Computed values

- rhombohedral LaAlO3 (space group R-3c): DFT (r2SCAN) energy of formation -3.62 eV/atom; vs measured: formation enthalpy -1801.6 kJ/mol (perovskite, 298 K)